Crystal & Space group & Case & Functional & E$_{f}$ [eV per atom] & lab value \\
\hline
Ca2AuN & Cmcm & - & DFT-r2SCAN & -0.9 & - \\
Zn$_{7}$Hg$_{8}$YO$_{16}$ & C2/m, No. 12 & - & r²SCANh & -1.1 & - \\
Ca8NiPt7F48 & R-3 & - & r²SCAN0 & -2.7 & - \\
ordered Mg$_{0.5}$Zn$_{0.5}$Se$_{0.5}$S$_{0.5}$ & P3m1, No. 156 & - & DFT-r2SCAN & -1.2 & - \\
Cu$_{20}$O$_{40}$As$_{7}$S & P1, No. 1 & - & r²SCAN+U & -1.1 & - \\
TiLaLiO$_{4}$ & P4/nmm, No. 129 & - & DFT-HSE06 & -3.2 & - \\
Cd$_{28}$Zn$_{7}$O$_{35}$C & R3, No. 146 & no spin & DFT-r2SCAN & -1.2 & - \\
Ba7W4O19 & C2/m & - & DFT-r2SCAN & -2.9 & - \\
BeCd$_{3}$Se$_{4}$ & P$\bar{4}$3m, No. 215 & - & DFT-r2SCAN & -0.8 & - \\
spinel Zn2SnO4 & Fd-3m & - & DFT-r2SCAN & -1.6 & - \\
orthorhombic CaCsI$_{3}$ & Pnma, No. 62 & - & r²SCAN+rVV10 & -1.9 & - \\
Tb$_{2}$PbSe$_{4}$ & P2/m, No. 10 & - & r²SCAN+rVV10 & -1.7 & - \\
Al$_{16}$As$_{15}$PS$_{48}$ & Cm, No. 8 & - & optB86b-vdW & -0.6 & - \\
Ta$_{54}$N & P4/mmm, No. 123 & no spin & DFT-r2SCAN & -0.1 & - \\
TiPb$_{15}$O$_{17}$ & Pmm2, No. 25 & - & r²SCAN+rVV10 & -1.5 & - \\
Fe$_{4}$Mn$_{4}$MgBa$_{7}$O$_{24}$ & Cm, No. 8 & - & DFT-r2SCAN & -2.3 & - \\
Ga$_{2}$Nb & I4$_{1}$/amd, No. 141 & - & DFT-r2SCAN & -0.3 & - \\
In$_{2}$Ti$_{5}$Sb & I4/mcm, No. 140 & - & DFT-r2SCAN & -0.3 & - \\
AgScSe2 & P212121 & - & r²SCAN+rVV10 & -1.3 & - \\
Th$_{3}$YN & Pm$\bar{3}$m, No. 221 & - & DFT-r2SCAN & -0.7 & - \\
rock-salt YN & Fm-3m & - & r²SCAN+rVV10 & -2.0 & formation enthalpy = -299.2 kJ/mol, or -1.551 eV/atom (cubic, 298 K) \\
tetradymite (Bi$_{2}$Te$_{2}$S) & - & - & rev-vdW-DF2 & -0.3 & - \\
V$_{2}$O$_{5}$As & C2/m, No. 12 & - & DFT-r2SCAN & -2.0 & - \\
ZnMg$_{2}$ & Fm$\bar{3}$m, No. 225 & - & DFT-r2SCAN & 0.1 & - \\
Mn$_{4}$MgO$_{8}$ & Imm2, No. 44 & - & DFT-HSE06 & -1.9 & - \\
CoSc$_{5}$ & Cmcm, No. 63 & - & DFT-r2SCAN & -0.1 & - \\
BiSiTe$_{3}$ & R$\bar{3}$, No. 148 & - & HSE06+D3 & -0.2 & - \\
BiTeSe$_{3}$ & P2$_{1}$/m, No. 11 & - & r²SCAN+rVV10 & -0.1 & - \\
SnTi$_{2}$CaO$_{6}$ & Amm2, No. 38 & - & DFT-r2SCAN & -3.0 & - \\
Cd24Be7GaSe32 & P-43m & - & r²SCAN+rVV10 & -0.7 & - \\
GaPtNi & C2/m, No. 12 & - & DFT-r2SCAN & -0.5 & - \\
AlIn$_{4}$AgSe$_{8}$ & P2, No. 3 & - & r²SCAN+rVV10 & -0.7 & - \\